Simulation summary

fluorite-type AuIn₂, W_Au, site fraction 1/8 by r²SCAN+SOC → mean density of states in a window of roughly ±0.4 eV centred on EF 0.367 states/eV per atom
CsTlCu2Cl4 (I222), (100) surface, 11.1 Å film by LDA → CBM depth below vacuum 2.84 eV
ordered Hf₀.₅Zr₀.₂₅Ti₀.₂₅Se₂, nanosheet by HSE12 → computed widest gap in the density of states around EF 1.237 eV, computed occupied-unoccupied gap 1.237 eV
CGaTi₂ (R3m, No. 160), B_C, site fraction 1/7 by r2SCAN → substitutional energy 1.51 eV
CuMnSe₃Sr (P2₁/m, No. 11), (010) slab, 5.9 Å slab by PBEsol → mean nearest-neighbor separation 2.485 angstrom, film thickness (nucleus to nucleus) 4.744 angstrom, minimum interatomic distance 2.319 angstrom
Y2NiAl4Si2 (I4/mmm), (101) surface, 8.0 Å film by vdW-DF2 (remark: doubtful) → mean density of states in a window of roughly ±0.2 eV centred on EF 0.497 states/eV per atom
LaCoGe3 (I4mm), (100) surface, 6.5 Å film by HSE03 → work function Φ 4.01 eV
MoSTe (Pmmn), sheet, 1 layer by rev-vdW-DF2 → IP 5.35 eV
La2YScO6 (P-6m2) by r2SCAN → average volume per atom 19.7 Å³ per atom
Al₄LaNb₂ (I4/mmm, No. 139), (100) slab, 7.0 Å slab by r²SCAN+SOC → work function Φ 4.31 eV
MgLaAgSi2 (I-4m2), (100) surface, 8.5 Å film by r2SCAN → mean density of states in a window of roughly ±0.2 eV centred on EF 0.552 states/eV per atom
BiGaGe₂, (110)-oriented slab, thickness: approx. 8 Å by WC → work function Φ 4.28 eV